First-principles data

r2SCAN gives TbAgPb [P63mc] an electrons per atom (filled shells, Pb 6p) of 3.3 and a band centre from the Fermi level (filled shells, Pb 6p) of -2.55 eV. r²SCAN+rVV10 gives C26H24Cd2N6O14 [P-1] an electrons per atom (filled shells, C 2p) of 2.6, a band centre from the valence band top (filled shells, C 2p) of -4.97 eV, an electrons per atom (filled shells, O 2p) of 4.7 and a band centre from the valence band top (filled shells, O 2p) of -3.39 eV. r²SCAN+U predicts that monoclinic K2 Ni2 O6 Te1 [C2/m, #12] has an electrons per atom (filled shells, K 3p) of 5.9, a band centre from the valence band top (filled shells, K 3p) of -12.50 eV, an electrons per atom (filled shells, Ni 3d) of 8.2, a band centre from the valence band top (filled shells, Ni 3d) of -2.40 eV, an electrons per atom (filled shells, Te 5s) of 0.7 and a band centre from the valence band top (filled shells, Te 5s) of -9.34 eV. r²SCAN+rVV10 gives monoclinic Ba1 I4 Sn1 [C2/m, #12] an electrons per atom (filled shells, Ba 5p) of 6.0, a band centre from the valence band top (filled shells, Ba 5p) of -12.67 eV, an electrons per atom (filled shells, Sn 5s) of 2.0, a band centre from the valence band top (filled shells, Sn 5s) of -5.25 eV, an electrons per atom (filled shells, Sn 5p) of 1.7 and an electrons per atom (filled shells, I 5p) of 5.5. r²SCAN+rVV10 gives Sr2ZnSbAs [Cmc21] an electrons per atom (filled shells, Zn 3d) of 10, a band centre from the valence band top (filled shells, Zn 3d) of -7.49 eV, an electrons per atom (filled shells, Sb 5s) of 1.8, a band centre from the valence band top (filled shells, Sb 5s) of -9.22 eV, an electrons per atom (filled shells, Sb 5p) of 4.8 and a band centre from the valence band top (filled shells, Sb 5p) of -2.09 eV. r2SCAN predicts that orthorhombic Cu2 Y6 Zn1 [Immm, #71] has an electrons per atom (filled shells, Y 4d) of 2.2, a band centre from the Fermi level (filled shells, Y 4d) of -1.29 eV, an electrons per atom (filled shells, Cu 3d) of 9.7, a band centre from the Fermi level (filled shells, Cu 3d) of -3.44 eV, an electrons per atom (filled shells, Zn 3d) of 9.9 and a band centre from the Fermi level (filled shells, Zn 3d) of -6.94 eV. r2SCAN predicts that monoclinic Bi2 Co1 Rh1 Zr2 [Pm, #6] has an electrons per atom (filled shells, Zr 4d) of 3.0, a band centre from the valence band top (filled shells, Zr 4d) of -2.03 eV, an electrons per atom (filled shells, Co 3d) of 8.1, a band centre from the valence band top (filled shells, Co 3d) of -1.27 eV, an electrons per atom (filled shells, Rh 4d) of 8.4 and a band centre from the valence band top (filled shells, Rh 4d) of -2.63 eV. r2SCAN predicts that cubic Ca1 In1 Pd1 Rh1 [F-43m, #216] has an electrons per atom (filled shells, Rh 4d) of 8.7, a band centre from the Fermi level (filled shells, Rh 4d) of -2.01 eV, an electrons per atom (filled shells, Pd 4d) of 9.5, a band centre from the Fermi level (filled shells, Pd 4d) of -3.22 eV, an electrons per atom (filled shells, In 5s) of 1.3 and a band centre from the Fermi level (filled shells, In 5s) of -6.08 eV.